{"compound": "orthorhombic TiSi2", "space_group": "#63", "system": "off-stoichiometric, +0.2 at.% Si", "method": "r²SCAN + transition-state theory with r²SCAN vibrations", "remark": "this method missed its lab check on diffusion in compounds; leaves out a mechanism that could be faster; a lower path may exist", "activation energy for net-transport (not tracer) diffusion of Ti along the a axis at 300 °C [eV]": 3.75, "log10 of the mass-transport (non-tracer) diffusion coefficient of Ti along the a axis in cm²/s at 100 °C": -51.2, "log10 of the mass-transport (non-tracer) diffusion coefficient of Ti along the a axis in cm²/s at 300 °C": -33.6, "log10 of the mass-transport (non-tracer) diffusion coefficient of Ti along the a axis in cm²/s at 400 °C": -28.7, "frequency factor D_0 for net Ti transport along a (not the tracer value) [cm²/s]": 0.3, "activation volume for net-transport (non-tracer) diffusion of Ti along the a axis [atomic volumes]": 1.24}
{"compound": "hexagonal Ti5Si3", "space_group": "#193", "system": "stoichiometric compound", "method": "PBEsol + transition-state theory with r²SCAN vibrations", "remark": "the same calculation in r2SCAN missed its lab check on diffusion in compounds; a lower path may exist", "Arrhenius activation energy of the basal-plane mass-transport diffusion coefficient of Ti (not the tracer coefficient) at 300 °C [eV]": 5.12, "log10 of the mass-transport (not tracer) diffusion coefficient of Ti in cm²/s at 100 °C in the basal plane": -67.6, "log10 of the mass-transport (not tracer) diffusion coefficient of Ti in cm²/s at 300 °C in the basal plane": -43.5, "log10 of the mass-transport (not tracer) diffusion coefficient of Ti in cm²/s at 400 °C in the basal plane": -36.8}